Computed values

When the (11$\bar{2}$0) surface plane of Al$_3$In$_2$P$_3$As$_2$ (R3m, no. 160) (8.1 Å film) is calculated with PBEsol, the electron affinity (EA) is 4.20 eV.
We ran PBEsol on a N atom occupying an O lattice site (site 2 of 8) in ordered Hf$_{0.25}$Ti$_{0.75}$O$_2$ (Cm, no. 8) (12.5% N) and found that its net spin magnetisation per cell is 1 μ_B and its largest local spin magnetic moment μ$_{spin}$ is 0.506 μ_B.
We ran PBE on a slab cut parallel to the (110) plane of gallium nitride (about 8 Å thick, with In for the outermost Ga) (remark: doubtful: the gap is so narrow that the bands may be crossed or inverted) and found that its calculated minimum direct band gap is 0.024 eV.
We ran PBE0@PBE on the (110) surface plane of zinc telluride (F$\bar{4}$3m, no. 216) (8.6 Å film) and found that its calculated electronic band gap is 3.45 eV. When bulk ZnTe (sphalerite, F-43m) is measured, the band gap is 2.25 eV (at Γ).
When the (111) surface plane of Fe$_3$Ge (Pm$\bar{3}$m, no. 221) (8.3 Å film) is calculated with PBEsol, the density of states within about 0.2 eV of the Fermi energy is 0.688 states/eV per atom, the electron spin polarization in an energy window around E$_F$ is -48.94 % and the largest local spin magnetic moment μ$_{spin}$ is 2.262 μ_B.
When germanium dioxide (P4$_3$2$_1$2, no. 96) is calculated with PBE, the E$_{form}$ is -1.57 eV/atom. In the lab, GeO2 (phase not stated) shows a formation enthalpy of -128.6 kcal/mol, or -1.859 eV/atom (298 K).
When a 2D sheet of ordered Mg$_{0.5}$Hg$_{0.5}$Br$_2$ is calculated with HSE06@PBE, the electron affinity (EA) is 4.60 eV.
When In substituting for Si in CdSnSi2O7 (C2) (1 in 6) is calculated with PBEsol, the cell parameter a is 6.798 Å, the unit-cell parameter b is 8.660 Å, the unit-cell parameter c is 4.776 Å, the mean dopant-site bond length (CN = 4) is 2.030 Å and the per-atom volume change ΔV/V$_0$ is 3.775 %.
We ran PBE on the (010) surface plane of FeCo (P2$_1$/m, no. 11) (12.0 Å film) and found that its density of states within about 0.2 eV of the Fermi energy is 0.904 states/eV per atom, its electron spin polarization in an energy window around E$_F$ is -68.15 % and its largest local spin magnetic moment μ$_{spin}$ is 2.811 μ_B.
We ran r2SCAN+rVV10 on the (001) surface plane of high-temperature clinoenstatite (magnesium metasilicate) (C2/c, no. 15) (9.8 Å film) and found that its ionization potential is 6.47 eV.
We ran PBE on quartz (silica) (P3$_2$21, no. 154) (remark: doubtful: it includes the strain energy of another functional's geometry) and found that its E$_{form}$ is -2.80 eV/atom. When SiO2 (P3221) is measured, the formation enthalpy is -910.9 kJ/mol (low quartz (α-quartz), 298 K).
We ran revPBE on the (100) surface of Ni2Ag3 (C2/m) (7.6 Å film) and found that its largest local spin magnetic moment μ$_{spin}$ is 0.316 μ_B.